Computed values

formula; space group; system; functional; result
hexagonal NbNiSn; P63/mmc; antimony substitutional on tin, 1 in 12; optB88-vdW; DOS within ~0.4 eV of E_F 0.893 states/eV per atom
Zr3RuRh2; P-3m1; (10-10) surface, 15.9 Å film; DFT (r2SCAN); work function φ 3.69 eV